First-principles data

formula; symmetry; theory; remark; result
TlSbSeS; P21/m; vdW-DF3-opt2; -; "density 6.57 g/cm^3; E_hull (compound itself excluded from the hull) 18 meV per atom"
CPd2; No. 63; DFT (r2SCAN); the magnetic order is undecided; magnetization M 0.2 μ_B/atom
Bi5Cd2In2Li5; No. 12; r2SCAN+rVV10; -; ΔEf -0.3 eV/atom
SrSn2Se5; Pna21; DFT (r2SCAN); -; "density 5.17 g/cm^3; E_hull (compound itself excluded from the hull) 30 meV per atom; cohesive energy of the solid 3.50 eV/atom"
AgBiCs2 (310); No. 63; r2SCAN+rVV10; -; surface energy 0.3 J m⁻²
GaLiP4Sn2; No. 82; hybrid DFT (HSE06); -; V/N 23 Å^3/atom
GeSc6; No. 38; DFT (r2SCAN); the magnetic order is undecided; "max. atomic moment 0.09 μ_B; saturation magnetization 0.00 T; abs((N_↑ − N_↓)/(N_↑ + N_↓)) at EF 0.00 %; energy of the lowest non-ferromagnetic order relative to the ferromagnetic state -1 meV per magnetic atom"
Ni2O5W; No. 2; r2SCAN+U; -; energy of the lowest non-ferromagnetic order relative to the ferromagnetic state -30 meV per magnetic atom